Simulation summary

gas-phase negative ion formation via e⁻ + ReOF5 → ReOF4 + F⁻ by PBE0-D3(BJ)//ωB97X-D3(BJ) (remark: not checked against measurements) → minimum energy thermochemically required for the reaction at 0 K -0.54 eV
TaF3* → TaF2* + F* on the Si-terminated TaSi2(10-12) surface by optB88-vdW//rev-vdW-DF2 (remark: this method puts whole depositions too far uphill) → surface reaction energy ΔE, each adsorbate in its own cell -0.13 eV